Computed values

We ran PBEsol on HSE06 geometries on a Si vacancy with added 2 H (charge 0; 3.4 Å into the Si from the interface; nearest its centre are H at 1.0 Å, H at 1.1 Å and Si at 2.4 Å) in a stack of atomistic model 3 of SiO2 on the (001) surface of silicon (remark: atoms' shifts narrowly missed their lab check; one small model of the interface) and found that its initial-state Si 2p binding-energy shift caused by the defect (mean over 2 atoms 4.1 Å from the defect's centre, the lower in value of 2 sorts there) is -0.08 eV, its initial-state Si 2p binding-energy shift caused by the defect (one atom 4.1 Å from the defect's centre, the higher in value of 2 sorts there) is -0.02 eV, its initial-state O 1s binding-energy shift caused by the defect (one atom 4.3 Å from the defect's centre) is 0.00 eV, its initial-state Si 2p binding-energy shift caused by the defect (one atom 4.4 Å from the defect's centre) is -0.01 eV and its initial-state O 1s binding-energy shift caused by the defect (one atom 4.6 Å from the defect's centre) is -0.05 eV.
We ran DFT-r2SCAN on Fe on Ta's site at the top of the slip by 1/2[1-11] on (110) in Ta (space group Im-3m) and found that its magnetic moment of Fe (on the site nearest the fault plane) is 2.12 μB and its magnetic moment of Fe (far from the fault) is 1.71 μB.